Computed values

r2SCAN ΔSCF on HSE06 geometries predicts that an O atom (bonded to 3 Zr at 2.02 to 2.15 Å; 2.8 Å from the defect's centre; 4.3 Å into the amorphous ZrO2 from the interface) at an O vacancy (charge +2; 5.6 Å into the amorphous ZrO2 from the interface) in a stack of amorphous Al2O3 with an amorphous ZrO2 overlayer (remark: atoms' shifts narrowly missed their lab check; one small model of the interface; includes a wider rearrangement of the stack) has a core-level shift (CLS) of O 1s from its mean binding energy inside the pristine (defect-free) amorphous ZrO2 of 0.13 eV.

HSE06 ΔSCF on r2SCAN geometries gives a nearest-neighbor La_{Hf}–Ti_{Hf} pair in zircon-type HfSiO4 (charge -1, atom: O with 1 Si at 1.58 Å, 1 Hf at 1.98 Å and 1 Ti at 2.69 Å, 2.7 Å from the defect) (remark: such values missed their lab check) an O 1s binding energy shift with respect to the pristine bulk of -0.94 eV.